Crystal; Space group; Theory; Remark; Result
BaRaZrSnO6; F-43m; PET-MAD-S 1.6 (machine-learned potential); -; "shear modulus (Hill average) 93.65 GPa; Young's modulus (Hill average) 231.2 GPa; highest zone-centre vibration of the computed cell 728.7 cm⁻¹; energy of mixing from Ra2ZrSnO6 and Ba2ZrSnO6 in the Fm-3m structure -12.35 meV/atom; Poisson's ratio (Hill average) 0.234; longitudinal speed of sound in a polycrystal 5.991 km/s"
InGaAl2P2Sb2; P2; MACE-MPA-0 (machine-learned potential); -; volume 26 Å³/atom
NaAlSe2; C2/c; HSE06+BSE; -; refractive index at 589 nm with excitons 2.458
Hf2PbSiO8; Cmm2; PBEsol; -; "hole mass (harmonic mean over directions) 1.988 m_e; shear modulus (Hill average) 100.1 GPa; Young's modulus (Hill average) 259.4 GPa; Poisson's ratio (Hill average) 0.296; longitudinal speed of sound in a polycrystal 6.322 km/s"
HfAuNiCu; Pmmm; PBEsol; without LO-TO splitting; top optical phonon 199 cm-1
SnPbGe2; Pmc21; r2SCAN; -; "lattice constant a 4.392 Å; lattice constant b 7.619 Å; lattice constant c 7.232 Å; density 6.465 g/cm³; mean distance to the nearest neighbour 2.674 Å; shortest distance from Sn to its first shell of neighbours 2.653 Å"
Ta2MoCN2; Ama2; SevenNet-l3i5 (machine-learned potential); -; "shear modulus (Hill average) 77.36 GPa; Young's modulus (Hill average) 213.3 GPa; Poisson's ratio (Hill average) 0.379; longitudinal speed of sound in a polycrystal 5.756 km/s; transverse speed of sound in a polycrystal 2.543 km/s; elastic Debye temperature 378.4 K"
LuAuOSe; Cmme; r2SCAN; -; volume 18 Å³/atom